Simulation summary

formula  symmetry  case  functional  valence band maximum below the vacuum level [eV]
(112̄0) V₃AsTe₃ surface  P6₃/m, no. 176  Te-terminated, with Te, VTe and V beneath, from the bulk band edges  DFT-r2SCAN  5.41